[r2SCAN with HSE06 band edges] bixbyite Y2O3, B dopant on an O site (BO) (remark: an unsure finite-size correction; a charge may not be stable): zero phonon line (electron capture at charge +4) = 3.04 eV, relaxation energy (electron capture at charge +4) = 1.48 eV, emission width at 300 K (electron capture at charge +4) = 0.68 eV
[transition-state theory on rev-vdW-DF2//r2SCAN+rVV10] clean Ru(0001), reaction benzotriazole → C6H4N3* + H* (by N-H scission), A = 1.01 nm², P = 10 Pa (remark: this method missed its lab check on sticking probabilities; with estimated vibrations): log10 of the rate constant of the reaction from the adsorbed state in s⁻¹ (250 °C) = 7.4
[harmonic transition-state theory on r2SCAN+rVV10//rev-vdW-DF2] reaction dmap* → CH3N(CH3)CH2C(CH3)O* + H* on Al-terminated θ-CuAl2(001), dmap: 1-dimethylamino-2-propoxide (remark: the same calculation in rev-vdW-DF2 missed its lab check on barriers; the saddle has no imaginary mode on a rigid slab): log10 of the forward rate constant in s⁻¹ (200 °C) = -5.9, log10 of the forward rate constant in s⁻¹ (300 °C) = -2.6, log10 of the forward rate constant in s⁻¹ (400 °C) = -0.2, log10 of the backward rate constant in s⁻¹ (300 °C, per site at unit coverages) = 0.5
[dielectric-dependent range-separated hybrid r2SCAN] vanadium on W's site in free-standing monolayer WSe2 (2H) under 2% biaxial compression (remark: such values missed their lab check): transition level above valence band (0/-1) = 0.90 eV, transition level below conduction band (0/-1) = 1.77 eV, transition level relative to the vacuum level (0/-1) = -4.80 eV
[harmonic transition-state theory on rev-vdW-DF2] loss of one Br atom from adsorbed SiHBr2 to the surface, forming SiHBr* and Br*, on Si-terminated NbSi2(10-12) (remark: this method missed its lab check on barriers; no saddle, as the path falls straight to the products): log10 of the forward rate constant in s⁻¹ (200 °C) = 12.9, log10 of the forward rate constant in s⁻¹ (300 °C) = 12.8, log10 of the forward rate constant in s⁻¹ (400 °C) = 12.7, log10 of the backward rate constant in s⁻¹ (300 °C, per site at unit coverages) = 5.8
[r²SCAN] vacancy-compensated La-doped HfO2 (monoclinic, P21/c) with 6.25% La on cation sites and 1.56% vacancies on O sites, on a (001) polar-phase template at -3% epitaxial strain, in its own energetically favored orientation, one Hf30La2O63 quasirandom configuration (remark: not checked against measurements): mean static permittivity (at fixed strain) = 17.6, static permittivity normal to the film (at fixed strain, with its long axis along the film's normal and its twofold axis in the film's plane) = 15.7, mean optical permittivity = 4.60, lowest principal static permittivity (at fixed strain) = 15.4, middle principal static permittivity (at fixed strain) = 18.3, highest principal static permittivity (at fixed strain) = 19.3
[HSE06 (partly with r2SCAN force constants) + T-matrix and Boltzmann transport] BN in F-43m, Zn on B's site, charge +1, 2 unpaired electrons, no free-carrier scattering, 1e20 defects/cm³ (remark: the same calculation in r2SCAN missed its lab check on dopants that give free carriers; leaves out scattering by the defect's spin or reorientation; rough, as its spin state depends on the k-points): lattice thermal conductivity at 300 K (with only the defect's mass change) = 388 W/(m K)
[optB88-vdW//r2SCAN+rVV10] (0001)-oriented 4H-SiC whose topmost Si atoms each carry one chemisorbed H, reaction Si-H* + RuO4 → Si-(RuO4·H)*, supercell area of 0.98 nm² (remark: not checked against measurements; on the hexagonally stacked one of this polytype's two terraces): reaction energy (from the separated reactants to the adsorbed products) = -2.68 eV
[rev-vdW-DF2] the reaction SiH2I2* → SiHI2* + H* on Si-terminated CoSi2(111) precovered with 4.0 (Cp) per nm², 1.49 nm² cell: Si-H distance in the transition state (breaking bond) = 1.97 Å, magnitude of the transition state's imaginary frequency (rigid slab) = 544 cm-1, net Bader charge on the adsorbate in the transition state = -0.39 e, zero-point correction to the forward barrier = -0.15 eV
[PBE0-D3(BJ) on r2SCAN+rVV10 geometries] non-crystalline silicon oxycarbide containing 9 atom % C but no H (simulation cell Si42C10O64), one triplet O2 molecule, at the critical doorway of a single cell, a ring made of 7 Si and 7 O, centred 2.36 Å from the nearest atom in the unperturbed glass structure, O–O closest approach of 2.48 Å (remark: not checked against measurements; the glass is a bond-switching model; the search can miss sites where the gas takes an electron or reacts): barrier to permeation (highest point of the easiest path through the glass, relative to the free gas) = 0.67 eV, barrier to diffusion (highest point of the easiest path through the glass, relative to the lowest site) = 0.89 eV
[RPBE//r2SCAN+rVV10] F-substituted β-Si3N4(0001) (6.0 F/nm² and 6.0 NH/nm² before substitution, 4.0 N/nm² removed, 3 F added per N removed), removal of one surface atom as SiF4(g), cell area 1.50 nm² (remark: not checked against measurements; a rebuilt layer, which a real surface needn't reach; an upper bound): removal energy (at the easiest site found, with any ligands taken from the surface) = 0.39 eV
[r²SCAN] amorphous In-Ga-Zn oxide (In:Ga:Zn = 4:2:3), O atom (bonded to 2 In and 1 Ga; 3.80 Å from the defect) at an O vacancy (charge 0; the missing O was bonded to 3 In and 1 Zn; nearest metals In at 1.7 Å, In at 2.1 Å, Zn at 2.4 Å, In at 2.7 Å and Zn at 3.1 Å) (remark: not checked against measurements; a learned potential made the glass; it may ionize in a larger cell; with the core hole its sign may differ): initial-state O 1s binding-energy shift (relative to its element's mean in the defect-free film) = 0.18 eV, initial-state O 1s binding-energy shift (relative to the same atom without the defect) = -0.11 eV
[binary-encounter-Bethe (BEB) theory on Hartree-Fock orbitals with an ωB97M-V threshold] gaseous InMe(OiPr), name: isopropoxo(methyl)indium (remark: not checked against measurements): electron-impact ionization rate coefficient (Maxwellian electrons, kT = 2 eV) = 6.1e-16 m³/s, electron-impact ionization rate coefficient (Maxwellian electrons, kT = 3 eV) = 3.8e-15 m³/s, electron-impact ionization rate coefficient (Maxwellian electrons, kT = 5 eV) = 2.2e-14 m³/s, electron-impact ionization rate coefficient (Maxwellian electrons, kT = 10 eV) = 1.1e-13 m³/s
[B2GP-PLYP-D3(BJ)//ωB97X-D3(BJ)] the gas-phase dissociative ionization e⁻ + Zn(OEt) → Zn⁺ + OEt + 2 e⁻ (remark: not checked against measurements; a structure keeps a stray imaginary mode): thermochemical threshold energy at 0 K = 10.49 eV
[DFT-LDA] Al-doped rutile TiO2 with 2 Al replacing Ti and 1 O vacancy per 8 formula units, lowest arrangement found, (101) film at 0% biaxial strain, space group Cm, the ideal rutile cell's axes, single domain at 0 K and fixed strain (remark: the same calculation in r2SCAN+rVV10 missed its lab check; undoped rutile TiO2 comes out much too soft): lowest principal static permittivity = 27.8, middle principal static permittivity = 34.4, highest principal static permittivity = 67.4
[CCSD(T)//ωB97X-D3(BJ)] gas-phase dissociative electron attachment e⁻ + GaH2(SiMe3) → GaH(SiMe3) + H⁻ (remark: not checked against measurements): thermochemical threshold energy at 0 K = 2.60 eV